DFT results

[r2SCAN+U] Sr₂PuHfO₆ (C2/m): formation energy = -3.54 eV/atom
[r2SCAN] ZrMnGe (P6̄2m): formation energy = -0.71 eV/atom
[r2SCAN] LiCoSe₂ (P3̄m1): formation energy = -0.73 eV/atom
[r2SCAN+U+rVV10] NaTl₂VCl₆ (C2/m): formation energy = -1.49 eV/atom
[r2SCAN] BaCaRh2In4 (Amm2): formation energy = -0.58 eV/atom
[r2SCAN+rVV10] C₁₅H₁₁FO (P1̄): formation energy = -0.12 eV/atom
[r2SCAN+U] ZnFe₄F₁₂ (C2/m): formation energy = -2.54 eV/atom
[r2SCAN] Mg₁₄ZrCu (P6̄m2): formation energy = 0.04 eV/atom